{"compound": "NiMgAs", "space_group": "F-43m", "method": "PBEsol", "volume [Å3/atom]": 15.6}